[DFT (PBEsol)] ordered Si0.5Ge0.125Sn0.375 [No. 3], under uniaxial strain of -1.2% in the [001] direction: average volume per atom = 25 Å³ per atom
[DFT (PBEsol)] W2Nb2CN [No. 119]: average volume per atom = 13 Å³ per atom